With rVV10, we obtain for ScGe₂SbTe₅ [P3m1] a stiffness matrix element C33 of 65.75 GPa and a stiffness matrix element C44 of 26.06 GPa.